- Ca₀.₂₅Ba₀.₇₅WO₄ in I4₁/a, random alloy: r2SCAN E_form -2.86 eV atom⁻¹
- Ca2CuGe2 in C2/m: r2SCAN E_form -0.61 eV atom⁻¹